CsPrV2O7 (space group Pmc21); PBE+U; length of lattice vector a 10.91 Å; b lattice parameter 5.378 Å; unit-cell parameter c 5.395 Å
Zr2TiSSe5 (space group Cm); r2SCAN+D3(BJ); distance from selenium to the closest atom in its first coordination shell 2.577 Å; maximum distance from Se to its first-shell neighbors 2.692 Å
MoNiSi$_{2}$ (space group No. 4); PET-OMat-S (machine-learned potential) (remark: without LO-TO splitting); maximum zone-center phonon frequency (no LO-TO splitting) 423 cm⁻¹
LuInGa$_{2}$O$_{6}$ (space group No. 8); DFT (PBEsol) (remark: doubtful); calculated VBM–CBM gap 1.98 eV